According to LAK on r²SCAN geometries, an In atom (bonded to 5 O at 2.14 to 2.16 Å) in amorphous In-Ga-Zn oxide (In:Ga:Zn = 5:1:3) (defect-free, quenched sample 5) (remark: such values missed their lab check, which had only other elements; a learned potential made the glass) has a nuclear quadrupole interaction constant C_Q(¹¹⁵In) of 252 MHz.
According to HSE06, C on O's site next to interstitial Cu in α-quartz SiO2 (P3221) (net spin 1 μB at charge -2 and 0 μB at charge -3, in a metastable form at charge -2) (remark: one charge is never the lowest (negative U); an unsure charge correction; such values missed their lab check) has a reorganisation energy λ for q = -2, starting at the q = -3 equilibrium geometry of 1.10 eV, a S (q = -2, from the q = -3 geometry) of 20, an effective phonon energy ħΩ in charge state -2, along the -2/-3 configuration coordinate of 45 meV, a reorganisation energy λ for q = -3, starting at the q = -2 equilibrium geometry of 1.22 eV, a S (q = -3, from the q = -2 geometry) of 21 and an effective phonon energy ħΩ in charge state -3, along the -2/-3 configuration coordinate of 48 meV.
At the r²SCAN + one-dimensional multiphonon theory with HSE06 coupling level, Va<sub>As</sub>-B<sub>Ga</sub> in gallium(III) arsenide (M<sub>tot</sub> = 1 μ_B at q = 0, M<sub>tot</sub> = 0 μ_B at q = -1, metastable state at q = 0) (remark: the same atoms are lower as another defect; a lower electronic state was found; the pair isn't bound at some charges; one vibration describes it poorly; such values missed their lab check badly, and real capture can be far faster) shows a direct multiphonon electron capture cross-section at 300 K, charge state 0 of 2.1e-15 cm².
At the RPBE at r²SCAN's lattice level, Be on Ga's site next to F on O's site in beta-Ga2O3 (C2/m) (charge 0, at a 4-fold site of Ga and a 3-fold site of O, Cs symmetry) shows an interatomic distance d_Be–O from the defect Be, averaged over 3 adjacent O atoms of 1.605 Å and an interatomic distance d_F–Ga from the defect F, averaged over 2 adjacent Ga atoms of 2.105 Å.
At the PBEsol on r²SCAN geometries level, Sb diffusion by exchange with a vacancy in zirconium mononitride (Fm-3m) (occupying the Zr lattice site, associated with a missing Zr atom) (remark: not checked against measurements) shows a solute–vacancy binding energy (positive = attractive) of 0.27 eV.
According to r²SCAN, a Zn atom (bonded to 3 O and 1 H; to 4 O without the defect; 1.84 Å from the defect) at an O vacancy holding two H (charge 0; as two H on metals; the missing O was bonded to 1 In, 1 Ga and 2 Zn; nearest metals Ga at 1.6 Å, Zn at 1.9 Å, In at 2.5 Å, Zn at 2.7 Å and Zn at 3.4 Å) in amorphous InGaZnO_x (In/Ga/Zn molar ratio 4/2/3) (remark: not checked against measurements; a learned potential made the glass; with the core hole its sign may differ) has an initial-state Zn 1s core-level binding energy shift relative to the Zn average in the defect-free film of 0.82 eV and a change in the atom's initial-state Zn 1s binding energy on introducing the defect of 0.30 eV.
At the rev-vdW-DF2 level, the band of the symmetric Ir-Al stretch of Al bonded to two C and three Ir (one mode per cell) at the reacting site before the step Cl* + AlMe2* → AlMe2Cl (earlier: AlMe2Cl monomer dissociates at its bond to Cl) on bare Ir(111) (1.0 nm² cell) (remark: not checked against measurements) shows an IR intensity per cell from the dynamic dipole normal to the surface of 4.5 km/mol.
At the PBEsol level, diffusion of the pair of substitutional Ru and a vacancy on Si sites in bulk C11b WSi2 (remark: not checked against measurements) shows an E<sub>m</sub> of 0.92 eV.
According to optB88-vdW//rev-vdW-DF2, AlH(CH<sub>3</sub>) adsorbed on the Al-terminated Al<sub>3</sub>Ta(110) surface precovered with 17.2 Al atoms/nm² (surface cell area 1.4 nm²) (remark: the same calculation in rev-vdW-DF2 missed its lab check on clean surfaces) has a formation energy relative to Al(s) and CH<sub>4</sub>(g) of 0.17 eV and an adsorption energy penalty vs. the clean surface (positive = weaker binding) of 0.22 eV.
At the HSE06 level, Ge<sub>Y</sub>-Ca<sub>Y</sub> in cubic yttrium(III) oxide (Ia-3) (most stable configuration of each charge state) (remark: the supercell may bias an open shell's anisotropy; not checked against measurements) shows a P<sub>min</sub> (q = +2, E<sub>F</sub> at VBM), lowest principal value of the elastic dipole tensor P<sub>ij</sub> (P > 0 for expansion) of -3.7 eV, a middle of the three eigenvalues of the elastic dipole P, charge state q = +2, Fermi level pinned at the VBM, P > 0 for expansion of -2.5 eV and a maximum principal elastic dipole, charge +2, E<sub>F</sub> − E<sub>VBM</sub> = 0 (positive for expansion) of 0.3 eV.
According to r²SCAN+rVV10//rev-vdW-DF2, the reaction SiHCl3* → SiHCl2* + Cl* on Si-terminated NbSi2(10-12) precovered with 9.1 Cl per nm² (1.53 nm² cell) (remark: the same calculation in rev-vdW-DF2 missed its lab check on clean surfaces' barriers; the layer has a lower arrangement that the search missed; the surface itself rearranges; counts from the reactant's rearranged layer; the top may be too high, as its layer is in a higher form than the reactant's; the search may have missed a lower arrangement of the layer; may include a further rebuilding of the surface; the clean surface's value is doubtful; it binds differently on the clean surface) has a transition-state energy relative to that on the clean surface, both referenced to the gas phase of 2.21 eV.
According to a mean-field microkinetic model on r²SCAN+rVV10//rev-vdW-DF2 (worse than guessing on published processes), thermal ALD of Mo2N on Mo/N-terminated β-Mo2N(001) from Mo((CH3)3CN)2(N(CH3)2)2, then NH3 (doses: 10 Pa for 2 s then 100 Pa for 10 s, with 5 s purges) (remark: this model missed its lab check; the model lacks some of a nitride's states, so a lack of growth may be false; the model has no sink for the precursor's carbon, so any that stays limits growth; saturation is unsure, as dense layers rebuild the surface; no growth of Mo2N, with solid C favoured; that may be false, as this functional puts deposition too far uphill) has a net per-cycle Mo growth at 100 °C of 0.00 atoms/nm², a net per-cycle N growth at 100 °C of 0.00 atoms/nm², a net per-cycle Mo growth at 200 °C of 0.00 atoms/nm², a net per-cycle N growth at 200 °C of 0.00 atoms/nm², a net per-cycle Mo growth at 300 °C of 0.00 atoms/nm² and a net per-cycle N growth at 300 °C of 0.00 atoms/nm².
At the HSE06-D3(BJ)//r²SCAN+rVV10 level, the reaction O-H* + ZnEt2 → O-ZnEt* + C2H6 (first ligand exchange) on GaN (0001) terminated by OH on 75% of the top Ga sites and H<sub>2</sub>O on the other 25% (1.05 nm² surface cell) (remark: r2SCAN+rVV10 missed its lab check on barriers; a higher saddle may lie on the way; other bonds change too; the polar slab has an unscreened field; the saddle covers only a later part of the step) shows an activation energy from the start of the reaction path of 0.05 eV, a TS energy vs. separated reactants of -2.44 eV and an energetic span δE, max(E<sub>j</sub> − E<sub>i</sub>) with state j after state i, desorption included of 0.24 eV.
According to harmonic transition-state theory on RPBE//rev-vdW-DF2, the reaction Sc(CH3NC(CH3)NCH2)Cp2* → ScCp2* + CH3NC(CH3)NCH2* on Sc/Si-terminated ScSi(010) (axes c < a < b) (remark: only an estimate, as no saddle converged) has a lg(k<sub>rev</sub>/s⁻¹) at 300 °C, site-normalised, unit coverages of 4.5.
According to HSE06, Va<sub>C</sub>-Al<sub>Si</sub> in beta-carborundum (most stable configuration of each charge state) (remark: not checked against measurements) has a defect level E(+1/0) − E<sub>v</sub>, hydrostatic strain with ΔV/V₀ = -1.5% of 2.087 eV, a defect level E(+1/0) − E<sub>v</sub>, hydrostatic strain with ΔV/V₀ = +1.5% of 2.098 eV, a thermodynamic transition level +1/0 above the valence band edge for -2% biaxial strain on (001), in the most stable defect orientation of 1.797 eV, a thermodynamic transition level +1/0 above the valence band edge for +2% biaxial strain on (001), in the most stable defect orientation of 1.874 eV, a thermodynamic transition level (+1/0) relative to the valence band maximum, uniaxial stress along [110] giving -1% strain, energetically preferred orientation of 1.963 eV and a thermodynamic transition level (+1/0) relative to the valence band maximum, uniaxial stress along [110] giving +1% strain, energetically preferred orientation of 1.993 eV.
According to rev-vdW-DF2, a stack of MoS2, WS2 and WS2 (bottom to top) in AbA BcB AbA stacking (sites lettered from the bottom, anions in capitals, strained to a common lattice) (remark: not checked against measurements; this method probably binds layers somewhat too strongly) has an interlayer binding energy E<sub>b</sub> per interface of 22.43 meV Å⁻².
At the r²SCAN level, a Zn atom (bonded to 4 O; 2.56 Å from the defect) at an O vacancy (charge 0; the missing O was bonded to 1 Ga and 3 Zn; nearest metals Ga at 1.6 Å, Zn at 1.7 Å, Zn at 2.6 Å, Zn at 2.8 Å and Ga at 3.2 Å) in amorphous GaZnO_x (Ga/Zn = 1/5) (remark: such values missed their lab check; a learned potential made the glass) shows a nuclear quadrupole coupling constant C_Q of ⁶⁷Zn of 34.6 MHz and an electric-field-gradient (EFG) asymmetry η of 0.38.
At the rev-vdW-DF2 level, SiH<sub>2</sub>CH<sub>3</sub> on the Si-terminated tetragonal MoSi<sub>2</sub>(112) surface at an initial F coverage of 16.9 atoms/nm² (surface cell area 1.24 nm²) (remark: this method missed its lab check on clean surfaces; the surface itself rearranges; the layer rearranges into a higher form than its reference, and a lower one may exist; an adsorbed state may be short-lived; the layer has a lower arrangement that the search missed; may include a further rebuilding of the surface) shows a formation energy w.r.t. CH<sub>4</sub>(g) + SiH<sub>4</sub>(g) + H<sub>2</sub>(g) of 0.61 eV and an adsorption energy penalty vs. the clean surface (positive = weaker binding) of 1.24 eV.
According to LAK on r²SCAN geometries, a Ga atom (bonded to 4 O at 1.79 to 2.01 Å) in amorphous InGaO_x (In/Ga = 2/1) (defect-free, melt-quenched sample 3) (remark: such values missed their lab check; a learned potential made the glass) has a C_Q(⁷¹Ga) of 28.8 MHz.
At the r²SCAN+rVV10//rev-vdW-DF2 level, the reaction C6H6* + O* → cyclo[CCHCHCHCHCH]* + OH* on Rh(100) (remark: the same calculation in rev-vdW-DF2 missed its lab check) shows an E<sub>a</sub> relative to separately adsorbed reactants of 1.35 eV.
According to r²SCAN, diffusion of interstitial Rh in tantalum disilicide (P6<sub>2</sub>22) has a QTAIM charge of Rh in the ground-state configuration of -2.57 e, a magnetic moment of Rh in the lowest-energy state of 0 μB, a defect relaxation volume in the ground state of 21.2 Å3, a minimum Rh-Si distance in the ground state of 2.19 Å and a minimum Rh-Ta distance in the ground state of 2.74 Å.
According to r²SCAN+rVV10, the short-circuited TiN(111)/wz-Al<sub>0.67</sub>Sc<sub>0.33</sub>N(0001)/TiN(111) heterostructure with each electrode terminated by its Ti plane (8 cation planes thick, ordered alloy with zigzag chains of the rarer cation, rock-salt TiN strained to fit the film, abrupt single-domain model, polarized from bottom to top, with one added H atom in the layer of cation plane 2 from the bottom, one per 55 Å², neutral cell, planes counted from the interface that the polarization points away from) (remark: not checked against measurements; the electrode is strained by up to 5.6%) has a defect-induced band-edge shift in cation plane 7 (referenced to E<sub>F</sub>) of -0.09 eV and a defect-induced band-edge shift in cation plane 8 (referenced to E<sub>F</sub>) of -0.04 eV.
According to PBEsol at r²SCAN's lattice, interstitial H in zinc-blende ZnS (F-43m) (charge +1, C3v symmetry, local vibrational mode: the highest of 4 found about its light atoms, mainly a stretch of S-H) has a harmonic frequency calculated in the 64-atom host supercell with one k-point of 2513 1/cm.
According to r²SCAN molecular dynamics, one impact of a neutral 5 eV Cl atom on pristine tungsten (110) surface (impacting along the normal, in-plane distances 0.87 Å from the uppermost W and 0.84 Å from an W 2.1 Å below the top, at 0 K) (remark: the total energy wasn't well conserved; one trajectory, not a mean) has a maximum W recoil energy in the slab of 2.37 eV.